Calculated properties

Within r2SCAN+rVV10, InGaTeO6 [P321, trigonal] is found to have a calculated bandgap of 2.48 eV. Within PBEsol, the calcium bismuth antimonide Ca4Bi3Sb [P3m1, trigonal] is found to have a calculated bandgap of 0.00 eV.